Calculated properties

| formula | system | functional | remark | net spin within the atom's Voronoi cell [electrons] |
|---|---|---|---|---|
| monoclinic HfO₂ | N-on-O substitution paired with a Ti-on-Hf substitution, charge 0, spin 1/2, on the O site with 3 Hf at a mean 2.08 Å, about C1 symmetry, nucleus: Hf with 6 O at 2.04 to 2.24 Å and 1 N at 2.16 Å, 2.16 Å from the atom with the most spin | PBEsol on HSE06 geometries | this charge is never the stable one | 0.005 |